Calculated properties

HSE06+D3 gives a two-dimensional (2D) nanosheet of ordered Hf0.6Ti0.4Se2 (C2/m) (1 layer) a calculated minimum vertical band gap of 0.752 eV. HSE06 hybrid DFT predicts that a (100) slab of ScGaAl (Pnma) (9.9 Å film) has a DOS near E_F (about ±0.2 eV) of 0.544 states/eV per atom. HSE06 hybrid DFT gives a (100) slab of Ag2TeI4 (I4/m) (12.0 Å film) an electron affinity (EA) of 4.83 eV. HSE06 hybrid DFT gives a (10-10) slab of D019 MoIr3 (9.5 Å film) (remark: doubtful: it includes the strain energy of another functional's geometry) a surface formation energy of 3.18 J/m2. HSE06 hybrid DFT gives GdCuS2 (P21/c) a calculated band gap of 1.95 eV. r2SCAN+D3(BJ) gives a (110) slab of W (tungsten) (Pm-3n) (15.1 Å film) a surface formation energy of 4.40 J/m2. Experimentally, W (Im-3m) has a mean surface energy of 2.9 J/m² (crystal-vapour). vdW-DF3-opt1 predicts that a (101) slab of Zr5AgIn4 (P4/mmm) (9.2 Å film) (remark: doubtful: it includes the strain energy of another functional's geometry) has a surface formation energy of 1.75 J/m2. r2SCAN+D3(BJ)+SOC predicts that neutral In on the Sc site in Sc2Ru3In (Cmmm) (24-atom cell, from the pure elements) (remark: doubtful: it includes the strain energy of another functional's geometry) has a formation energy E_f of 1.12 eV.